Calculated properties

A neutral Mg-on-Mn antisite in MgMnC2O6 (R-3) (40-atom cell) was studied in WC, where its net spin magnetic moment per cell equals 15 μ_B and its highest spin magnetic moment among all atomic sites equals 4.196 μ_B.

The (110) surface of PdAgZn2 (Fm-3m) (8.7 Å film) was studied in HSE06, where its calculated Eg equals 0.0 eV.

Within r2SCAN, the Sr3Cu2O5(010) surface (Immm) (7.8 Å slab) is found to have an E_surf of 1.1 J/m2.

Within PBEsol, the point defect Lu(Y) in Y2ScGa2 (P4/mbm) (1 out of 12) is found to have a substitution energy of 0.1 eV.

Within PBEsol+DMFT, Co3Pt (I4/mmm) is found to have a largest screened d-shell local moment in the paramagnetic phase of 1.113 μ_B and a maximum instantaneous local moment of a d shell of 1.739 μ_B.

Within r²SCAN+SOC, PdAuIn2 (P-3m1) is found to have a mean density of states in a window of roughly ±0.2 eV centred on EF of 0.401 states/eV per atom and an average electron speed at the Fermi level of 9.315 10⁵ m/s.

Within SCAN0, Ag2CdGeS2Se2 (Fmm2) is found to have a calculated Eg of 2.0 eV.

Within PBEsol, RaSr2S3 (P-3m1) is found to have a Debye characteristic temperature from elastic data of 268.1 K.